Computed values

formula  symmetry  case  method  remark  defect formation enthalpy ΔHf [eV]
Ba2MgSbO6  Fm-3m  neutral N interstitial, 30-atom cell, from the pure elements  r2SCAN  doubtful  0.85